DFT results

According to HSE, AuCsGeS4 (space group P42/mnm, no. 136) has a theoretical least direct gap of 2.58 eV and a theoretical band gap with spin-orbit coupling of 2.58 eV.
According to r²SCANh, TiRuO4 (space group I41md) has a volume of 10.4 Å³/atom.